First-principles data

| Formula | Space group | System | Theory | Result |
|---|---|---|---|---|
| GdTi0.5Al0.5O3 | Pnma | random alloy | HSE | calculated band gap 2.25 eV |
| Rh2LaSi2 | I4/mmm, #139 | (101) surface, outermost layer half a plane of La, subsurface Rh | r²SCAN | outer atoms move out from slab middle (La) -0.13 Å |